Nb3MoBe2B2 (space group Pmm2, orthorhombic) | r²SCAN | theoretical density: 7.25 g/cc | cohesion energy: 6.14 eV per atom | total density of states (TDOS) at E_F: 0.26 per eV per atom